Si, H–Au complex (H_i–Au_Si), charge +1, spin 1/2, about C1 symmetry
functional: DD-PBE0 on HSE06 geometries
total gold spin population: 0.14 electrons
total hydrogen spin population: 0.03 electrons
total silicon spin population: 0.84 electrons